* Ca2Cu3Si5 (Ibam): r2SCAN meta-GGA n(Cu 3d) per atom summed over filled states 9.7, Cu 3d-band center vs. E_F (occupied states) -4.04 eV, n(Si 3p) per atom summed over filled states 3.3, Si 3p-band center vs. E_F (occupied states) -3.90 eV
* Rb4TlCl5 (I4/m): r2SCAN+rVV10 n(Rb 4p) per atom summed over filled states 6.0, occupied Rb 4p band center relative to the valence band maximum -9.17 eV, n(Tl 6s) per atom summed over filled states 1.9, occupied Tl 6s band center relative to the valence band maximum -3.14 eV, n(Tl 6p) per atom summed over filled states 0.8, n(Cl 3p) per atom summed over filled states 5.7
* GdScGe (I4/mmm): r2SCAN meta-GGA n(Gd 5d) per atom summed over filled states 2.1, Gd 5d-band center vs. E_F (occupied states) -1.73 eV, n(Gd 4f) per atom summed over filled states 7.0, Gd 4f-band center vs. E_F (occupied states) -5.44 eV, n(Sc 3d) per atom summed over filled states 1.8, Sc 3d-band center vs. E_F (occupied states) -1.55 eV
* Ca2Co3Rh2B4 (Fmmm): r2SCAN meta-GGA n(Co 3d) per atom summed over filled states 7.9, Co 3d-band center vs. E_F (occupied states) -1.85 eV, n(Rh 4d) per atom summed over filled states 8.3, Rh 4d-band center vs. E_F (occupied states) -2.89 eV, n(B 2p) per atom summed over filled states 2.6, B 2p-band center vs. E_F (occupied states) -3.38 eV
* C24H31BN9Tl (R3m): r2SCAN+rVV10 n(C 2p) per atom summed over filled states 2.9, occupied C 2p band center relative to the valence band maximum -4.42 eV, n(N 2p) per atom summed over filled states 3.4, occupied N 2p band center relative to the valence band maximum -3.78 eV, n(H 1s) per atom summed over filled states 0.8, occupied H 1s band center relative to the valence band maximum -5.25 eV
* Cr3V(PO4)6 (P1): r2SCAN+U n(Cr 3d) per atom summed over filled states 3.9, occupied Cr 3d band center relative to the valence band maximum -3.59 eV, n(V 3d) per atom summed over filled states 2.8, occupied V 3d band center relative to the valence band maximum -4.70 eV, n(P 3p) per atom summed over filled states 1.0, occupied P 3p band center relative to the valence band maximum -5.56 eV
* BaAu2In2 (I4/mmm): r2SCAN meta-GGA n(Ba 5p) per atom summed over filled states 6.0, Ba 5p-band center vs. E_F (occupied states) -13.71 eV, n(Au 5d) per atom summed over filled states 9.7, Au 5d-band center vs. E_F (occupied states) -4.64 eV, n(In 5s) per atom summed over filled states 1.4, In 5s-band center vs. E_F (occupied states) -5.33 eV
* NaMgCoH6 (F-43m): r2SCAN meta-GGA n(Co 3d) per atom summed over filled states 8.0, occupied Co 3d band center relative to the valence band maximum -0.73 eV, n(H 1s) per atom summed over filled states 1.4, occupied H 1s band center relative to the valence band maximum -2.82 eV